Computed values

Task: estimate the HSE06 result for orthorhombic AsPRu4Si2Sr2 (Amm2).
Answer: density of states within about 0.4 eV of the Fermi level 0.338 states/eV per atom, shear modulus (Hill average) 74.43 GPa, Young's modulus (Hill average) 173.2 GPa, highest zone-centre vibration of the computed cell 416.9 cm⁻¹, energy of mixing from SrRu2SiP and SrRu2SiAs in the I4mm structure -1.431 meV/atom and Poisson's ratio (Hill average) 0.163